Calculated properties

| crystal | symmetry | theory | μ0M [T] | degree of spin polarisation at the Fermi energy [%] |
|---|---|---|---|---|
| Hf6PdSn | Pm-3 | r2SCAN | 0.022 | -8 |
| PdNi3Fe | P-1 | r2SCAN | 1.10 | -59 |